When KCaNdCl6 (P-31c) is calculated with r2SCAN+rVV10, the volume is 31.4 Å³/atom.
When K2Co(NO2)2Cl2 (P-1) is calculated with r2SCAN+U, the volume is 18.6 Å³/atom.
When Rb5KAt6 (C2/m) is calculated with r2SCAN+rVV10, the volume is 51.1 Å³/atom.
We ran r2SCAN on Ba3Sr4Ca4 (C2/m) and found that its volume is 52.6 Å³/atom.
We ran r2SCAN+U on BiCu2F8 (I222) and found that its volume is 13.1 Å³/atom.
When Cs3Sr2NpO6 (C2/m) is calculated with r2SCAN+U, the volume is 20.1 Å³/atom.
When Sr3Pt3Si (C2/m) is calculated with r2SCAN, the volume is 25.1 Å³/atom.
We ran r2SCAN on Sm3NiSi2 (Pnma) and found that its volume is 23.2 Å³/atom.
When Lu3O2F5 (Pnma) is calculated with r2SCAN, the volume is 12.2 Å³/atom.
When BaCu2Zn3 (Cmcm) is calculated with r2SCAN, the volume is 18.5 Å³/atom.
We ran r2SCAN on EuMg2Si2 (I4/mmm) and found that its volume is 21.5 Å³/atom.
When Zr4C3 (C2/m) is calculated with r2SCAN, the volume is 15.0 Å³/atom.